## β-Ta2N, dilute Fe impurity
r2SCAN results
iron heat of solution: 1.61 eV
solution energy of Fe referenced to its chemical potential at saturation: 1.61 eV
change in crystal volume on incorporating a single iron impurity: -2.7 Å^3

## monoclinic zirconium titanium carbide ZrTi5C3 (space group C2/m), dilute Fe impurity
PBEsol results
iron heat of solution: 0.73 eV
solution energy of Fe referenced to its chemical potential at saturation: 1.63 eV
change in crystal volume on incorporating a single iron impurity: 9.4 Å^3

## orthorhombic hafnium zirconium nitride HfZr2N (space group Cmc21), dilute Fe impurity
r2SCAN results
iron heat of solution: 1.58 eV
solution energy of Fe referenced to its chemical potential at saturation: 1.94 eV
change in crystal volume on incorporating a single iron impurity: -7.7 Å^3

## C49 ZrSi2, dilute Fe impurity
PBEsol results
iron heat of solution: 1.01 eV
solution energy of Fe referenced to its chemical potential at saturation: 2.33 eV
change in crystal volume on incorporating a single iron impurity: -8.6 Å^3

## tetragonal chromium silicide Cr3Si4 (space group I4/mmm), dilute Fe impurity
PBEsol results
iron heat of solution: -0.14 eV
solution energy of Fe referenced to its chemical potential at saturation: 0.57 eV
change in crystal volume on incorporating a single iron impurity: -0.9 Å^3